Compound; Space group; Theory; Result
Y2ScRu9; R-3m; r²SCAN; "density of states within about 0.4 eV of the Fermi energy 1.087 states/eV per atom; spin polarization around the Fermi energy -3.97 %; max. atomic spin moment ms 0.846 μB"
Y2Cu3Al; R-3m; r²SCAN; density of states within about 0.4 eV of the Fermi energy 0.549 states/eV per atom